Simulation summary

- underdense amorphous InGaZnO4 of density 5.24 g/cm³, Zn atom (bonded to 4 O at 1.90 to 2.14 Å), defect-free quenched configuration #6: r2SCAN with semicore states (remark: such values missed their lab check; a learned potential made the glass) quadrupole coupling C_Q of ⁶⁷Zn 30.9 MHz